Task: estimate the TASK result for the (001) surface of Ca2NH [Fd-3m] (12.5 Å film).
Answer: VBM depth below vacuum 2.58 eV

Q: What does r2SCAN give for neutral Ni_Br in BrC2CsN2Ni [I4/mmm] (28-atom cell) (remark: doubtful: the cell, or its vacuum, may be too small for this result)?
A: The average outward relaxation of the first-neighbor shell around the defect is -0.251 Å and the largest displacement of a host atom is 0.355 Å.

Task: estimate the r²SCAN+D3(BJ)-ATM result for a neutral O interstitial in ThP2S6 [P42/m] (36-atom cell, from the pure elements).
Answer: formation energy E_f -2.01 eV

Q: What does PBEsol give for Cd2ZnS2Te [Cm]?
A: The calculated band gap is 0.00 eV.

Q: What does HSE06+BSE give for a two-dimensional structure of GeSe [R-3m] (2 layers)?
A: The Eb (lowest direct exciton) is 0.354 eV and the lowest dipole-allowed exciton energy is 1.119 eV.

Q: What does vdW-DF-C09 give for Bi_In in AuIn2 [Fm-3m] (1 in 16)?
A: The DOS within ~0.4 eV of EF is 0.339 states/eV per atom.

Q: What does TM give for a two-dimensional structure of I2PdTe [P21/m] (2 layers)?
A: The EA is 5.41 eV.

Q: What does PBEsol give for the (110) InPu surface [P4/mmm] (6.6 Å film)?
A: The E_surf is 1.07 J/m^2.